Calculated properties

## monoclinic LaCu2F6(110) surface (C2/m), film 14.7 angstroms in thickness
HISS results
total magnetic moment per atom: 0.11 Bohr magnetons per atom

## RhCo7 (P-6m2), Ni substituting for Co (site 2 of 3), 1 in 21
PBEsol results
average DOS within approximately ±0.4 eV of the Fermi level: 1.087 states/eV per atom
degree of spin polarisation around EF: -30.12 %
net magnetic moment of the simulation cell (spin only): 34.99 μB
max. atomic spin moment ms: 1.746 μB

## orthorhombic BaMg2O3(100) surface (Immm), film 7.1 angstroms in thickness
LDA results
CBM depth below vacuum: 2.20 eV

## Pd5BiSe (P4/mmm), Pb substituting for Bi, 1 in 4
r2SCAN results
lattice parameter a: 4.169 Å
lattice constant c: 7.025 Å
⟨d⟩ from the doped site to its 12 NNs: 2.908 Å
change in cell volume per atom: -0.388 %